1. Cs2ThCl6 in Fm-3m: DFT-HSE06 calculated minimum vertical band gap 6.621 eV
2. VS in Pnma, -2.4% biaxial strain in the (010) plane: DFT-r2SCAN distance from S to its farthest first-shell neighbor 2.462 Å, relative change in the (010) interplanar spacing 2.311 %
3. GaAlPSb in P3m1, strained +3.38% in shear between [0001] and [11-20]: DFT-r2SCAN (remark: without LO-TO splitting) highest Γ-point phonon frequency 423 cm⁻¹
4. Zn2SnPbAs4 in Ama2: DFT-r2SCAN formation energy from the elements -0.2 eV/atom